DFT results

- HfO2 (Pca21), C on O's site next to interstitial H, charge 0, spin 1/2, on the O site with 3 Hf at a mean 2.10 Å, about C1 symmetry, nucleus: Hf with 6 O at 2.05 to 2.27 Å and 1 C at 2.27 Å, 2.27 Å from the atom with the most spin: DD-PBE0 on HSE06 geometries (remark: this charge is never the stable one; the electron may be partly the host's own; the isotropic part lacks core polarization) isotropic ¹⁷⁷Hf hyperfine coupling a 71.3 MHz, axial ¹⁷⁷Hf hyperfine coupling b (A∥ = a + 2b) 7.53 MHz
- Re_2/α-cristobalite SiO2(101) with 4.9 single Si–OH groups per nm², no reaction with the surface: rev-vdW-DF2 (remark: the same calculation in r2SCAN+rVV10 missed its lab check; rests on an intact structure that is metastable against reacting with the surface) energy of the heaped or upright form less the flat-lying form -0.29 eV